- clean Si(001)-(2×1) surface, band of the Si-C stretch of CH3 bonded to Si (mixed with the wag of SiH2 bonded to C and Si; one mode per cell) at the reacting site after the step SiH3CH3(g) → SiH2CH3* + H* (at the two atoms of one dimer (bare Si and bare Si)), cell area 2.4 nm²: r2SCAN+rVV10 (remark: not checked against measurements; this method's intensities are noisy on Si and Ge, and weak ones by twofold or more; the product may have lower forms) IR intensity per cell with the field normal to the surface 19 km/mol
- low-cristobalite SiO2(101) (single-silanol coverage: 4.9 nm⁻²), band of the Si-O stretch of OH bonded to Si (mixed with the bend of OH bonded to Si; one mode per cell) at the reacting site after the step Hf-O-H* + SiH3(NiPr2) → Hf-O-SiH3* + HNiPr2 (earlier: HfCl4 binds at O-H and loses Cl as HCl, then H2O replaces the grafted group's Cl with OH, releasing HCl (three times)), cell area 1.6 nm²: r2SCAN+rVV10 (remark: not checked against measurements; the product may have lower forms) IR intensity per cell with the field normal to the surface 27 km/mol